formula  space group  method  result
Ti2NbIr  Fm-3m, No. 225  r²SCAN  Ti 3d PDOS at E_F (states/eV/Ti atom) 0.83; Nb 4d PDOS at E_F (states/eV/Nb atom) 1.61; Ir 5d PDOS at E_F (states/eV/Ir atom) 0.38
Mg3In2Bi  P4/mmm  r²SCAN  In 5s PDOS at E_F (states/eV/In atom) 0.12; In 5p PDOS at E_F (states/eV/In atom) 0.48; Bi 6s PDOS at E_F (states/eV/Bi atom) 0.027; Bi 6p PDOS at E_F (states/eV/Bi atom) 0.42
Ca2PdPtGe4  Amm2  r²SCAN  Ca 3d PDOS at E_F (states/eV/Ca atom) 0.21; Pd 4d PDOS at E_F (states/eV/Pd atom) 0.18; Pt 5d PDOS at E_F (states/eV/Pt atom) 0.18; Ge 4s PDOS at E_F (states/eV/Ge atom) 0.059; Ge 4p PDOS at E_F (states/eV/Ge atom) 0.29
Mg3Ag7Ga2  I4/mmm  r²SCAN  Ag 4d PDOS at E_F (states/eV/Ag atom) 0.044; Ga 4s PDOS at E_F (states/eV/Ga atom) 0.10; Ga 4p PDOS at E_F (states/eV/Ga atom) 0.56
CoRh4Al5  P4/mmm  r²SCAN  Co 3d PDOS at E_F (states/eV/Co atom) 0.42; Rh 4d PDOS at E_F (states/eV/Rh atom) 0.24; Al 3p PDOS at E_F (states/eV/Al atom) 0.11
LaGaSb2  C222_1, No. 20  r2SCAN+rVV10  La 5d PDOS at E_F (states/eV/La atom) 0.12; La 4f PDOS at E_F (states/eV/La atom) 0.053; Ga 4s PDOS at E_F (states/eV/Ga atom) 0.026; Ga 4p PDOS at E_F (states/eV/Ga atom) 0.14; Sb 5s PDOS at E_F (states/eV/Sb atom) 0.014; Sb 5p PDOS at E_F (states/eV/Sb atom) 0.25
La4P3F  Cmmm, No. 65  r2SCAN+rVV10  La 5d PDOS at E_F (states/eV/La atom) 0.61; La 4f PDOS at E_F (states/eV/La atom) 0.079; P 3p PDOS at E_F (states/eV/P atom) 0.071; F 2p PDOS at E_F (states/eV/F atom) 0.033
Tl3Co2Cl8  C2/m, No. 12  r2SCAN+U+rVV10  Tl 6s PDOS at E_F (states/eV/Tl atom) 0.17; Tl 6p PDOS at E_F (states/eV/Tl atom) 0.032; Co 3d PDOS at E_F (states/eV/Co atom) 0.98; Cl 3p PDOS at E_F (states/eV/Cl atom) 0.28
CuAu6Zn3  P2_1/m, No. 11  r²SCAN  Cu 3d PDOS at E_F (states/eV/Cu atom) 0.084; Au 5d PDOS at E_F (states/eV/Au atom) 0.067; Zn 3d PDOS at E_F (states/eV/Zn atom) 0.005
Y2IrAu3Al4  P-4m2, No. 115  r²SCAN  Y 4d PDOS at E_F (states/eV/Y atom) 0.78; Ir 5d PDOS at E_F (states/eV/Ir atom) 0.83; Au 5d PDOS at E_F (states/eV/Au atom) 0.13; Al 3p PDOS at E_F (states/eV/Al atom) 0.34
La3YP4  P2/c, No. 13  r2SCAN+rVV10  La 5d PDOS at E_F (states/eV/La atom) 0.016; La 4f PDOS at E_F (states/eV/La atom) 0.008; Y 4d PDOS at E_F (states/eV/Y atom) 0.012; P 3p PDOS at E_F (states/eV/P atom) 0.034
Ba4Rh3NbO12  R-3m, No. 166  r²SCAN  Ba 5d PDOS at E_F (states/eV/Ba atom) 0.007; Rh 4d PDOS at E_F (states/eV/Rh atom) 0.29; Nb 4d PDOS at E_F (states/eV/Nb atom) 0.018; O 2p PDOS at E_F (states/eV/O atom) 0.061